a pseudomorphic monolayer of Cu on Pt(111) was studied in r2SCAN+rVV10 (remark: the program warned about an electronic state; the added element's arrangement is assumed), where its d-band center of surface-layer Cu relative to the Fermi level equals -2.01 eV.